| compound | symmetry | method | surface energy [J/m2] |
|---|---|---|---|
| (112) Ag2CuSbTe4 surface | No. 121 | r2SCAN | 0.25 |
| (001) Hf2CuGa3 surface | No. 8 | r2SCAN | 1.66 |